Calculated properties

Zn3Mg5 [P63/mcm] | DFT-HSE06 | N(E) within ~0.4 eV of E_F: 0.308 states/eV per atom
VW3S7Te [P1] | r2SCAN+SOC (remark: doubtful) | N(E) within ~0.4 eV of E_F: 0.298 states/eV per atom
NiEuSi2 [Cmcm], hafnium-for-europium substitution (HfEu), 1 in 8 | DFT-r2SCAN (remark: not the ground state) | N(E) within ~0.4 eV of E_F: 1.339 states/eV per atom | spin polarization near the Fermi level: 72.05 % | total spin moment m_s of the cell: 47.72 μB | highest spin magnetic moment among all atomic sites: 6.700 μB
tetragonal AlPt3 [P4/mbm], silver-for-aluminum substitution (AgAl), 1 in 8 | GAM | N(E) within ~0.4 eV of E_F: 0.675 states/eV per atom
Al2Ti [Cmmm], copper-for-aluminum substitution (CuAl) (site 3 of 3), 1 in 24 | DFT-PBEsol | N(E) within ~0.4 eV of E_F: 0.515 states/eV per atom
FeCrY2 [R3m], nickel-for-chromium substitution (NiCr), 1 in 7 | r2SCAN+rVV10 | N(E) within ~0.4 eV of E_F: 1.022 states/eV per atom
Cu8YMg3 [P1], neutral vacancy on the magnesium sublattice (VMg) (next to 12 Cu, 1 Mg and 3 Y), 36-atom cell | optB88-vdW | N(E) within ~0.4 eV of E_F: 0.461 states/eV per atom
Al3Ag5 [C2/m], neutral vacancy on the silver sublattice (VAg) (site 1 of 3), 24-atom cell | r2SCAN+SOC | N(E) within ~0.4 eV of E_F: 0.247 states/eV per atom
L10 PtCo [P4/mmm], bismuth-for-platinum substitution (BiPt), 1 in 16 | r2SCAN+rVV10 | N(E) within ~0.4 eV of E_F: 0.754 states/eV per atom | spin polarization near the Fermi level: -64.49 % | total spin moment m_s of the cell: 38.01 μB | highest spin magnetic moment among all atomic sites: 2.174 μB
Hf3ZrS5Te3 [P3m1], Bi substituting for Te (site 3 of 3), 1 in 12 | r2SCAN+D3(BJ) | N(E) within ~0.4 eV of E_F: 0.211 states/eV per atom
Ag2Pt7 [P-31m], cobalt-for-platinum substitution (CoPt) (next to 6 Ag and 6 Pt), 1 in 21 | DFT-r2SCAN | N(E) within ~0.4 eV of E_F: 0.923 states/eV per atom | spin polarization near the Fermi level: -2.98 % | highest spin magnetic moment among all atomic sites: 2.383 μB
AlIn2F6 [C2/m] | optPBE-vdW | N(E) within ~0.4 eV of E_F: 0.059 states/eV per atom
TiGe2 [P6222] | DFT (LDA) | N(E) within ~0.4 eV of E_F: 0.472 states/eV per atom
AlPt2Mg [I4/mmm], neutral vacancy on the platinum sublattice (VPt), 32-atom cell | DFT-r2SCAN | N(E) within ~0.4 eV of E_F: 0.288 states/eV per atom
Ga4Pd4Y3 [C2/m], neutral antisite gallium on the palladium sublattice (GaPd) (9-fold site), 33-atom cell | DFT-HSE06 (remark: doubtful: the average over energy may be far from the value at the Fermi level itself, and can even change the other way) | N(E) within ~0.4 eV of E_F: 0.428 states/eV per atom
Al2Ga3Y [P-3m1] | DFT-PBEsol | N(E) within ~0.4 eV of E_F: 0.258 states/eV per atom
Al6ZrSc2 [P6/mmm], neutral antisite aluminum on the zirconium sublattice (AlZr), 54-atom cell | r2SCAN+D3(BJ) | N(E) within ~0.4 eV of E_F: 0.330 states/eV per atom
Fe4Nb5Si4 [I4/m], neutral antisite iron on the silicon sublattice (FeSi), 26-atom cell | DFT-r2SCAN | N(E) within ~0.4 eV of E_F: 0.636 states/eV per atom | spin polarization near the Fermi level: -6.78 % | total spin moment m_s of the cell: 20.04 μB | highest spin magnetic moment among all atomic sites: 2.517 μB
ZrHfSe2Te2 [C2/m] | DFT (LDA) | N(E) within ~0.4 eV of E_F: 0.274 states/eV per atom
Mo6CoAg [Pm-3] | DFT-r2SCAN | N(E) within ~0.4 eV of E_F: 0.831 states/eV per atom | spin polarization near the Fermi level: -12.86 % | highest spin magnetic moment among all atomic sites: 1.814 μB
BiBa4Se2 [I41/amd] | DFT (LDA) | N(E) within ~0.4 eV of E_F: 0.696 states/eV per atom
AuMg2BaSi [I4mm], indium-for-gold substitution (InAu), 1 in 5 | DFT-PBEsol | N(E) within ~0.4 eV of E_F: 0.407 states/eV per atom
AgF3 [Im-3], O substituting for F, 1 in 24 | HISS | N(E) within ~0.4 eV of E_F: 0.172 states/eV per atom
Al4NPAs2 [Pmm2] | DFT-PBEsol | N(E) within ~0.4 eV of E_F: 0.053 states/eV per atom
Ir2Ti2SiGe [P-6m2] | DFT-r2SCAN | N(E) within ~0.4 eV of E_F: 0.635 states/eV per atom | G_Hill: 86.25 GPa | VRH Young's modulus: 228.3 GPa | C11: 396.5 GPa | C12: 244.5 GPa | C13: 87.73 GPa
Ga5Al3Co6 [Pm] | DFT-HSE06 | N(E) within ~0.4 eV of E_F: 0.454 states/eV per atom
HfTa3C4 [I4/mmm], neutral C vacancy (next to 1 Hf and 5 Ta), 32-atom cell | DFT-r2SCAN | N(E) within ~0.4 eV of E_F: 0.293 states/eV per atom
InCu2 [Fd-3m], neutral boron interstitial defect (B_i), 24-atom cell | DFT-r2SCAN | N(E) within ~0.4 eV of E_F: 0.208 states/eV per atom
NaZnSb [P4/nmm], neutral Na interstitial, under -1.5% of biaxial strain in the (001) plane, 24-atom cell | DFT (LDA) | N(E) within ~0.4 eV of E_F: 0.164 states/eV per atom
ZrPtPd2 [P4/mmm], neutral Pt vacancy, 32-atom cell | DFT-r2SCAN (remark: doubtful: the average over energy may be far from the value at the Fermi level itself, and can even change the other way) | N(E) within ~0.4 eV of E_F: 0.453 states/eV per atom
La8Sb2Se5S [Fmmm], close pair | DFT (LDA) | N(E) within ~0.4 eV of E_F: 0.496 states/eV per atom
CuAg6Au5 [Immm] | r2SCAN+SOC | N(E) within ~0.4 eV of E_F: 0.261 states/eV per atom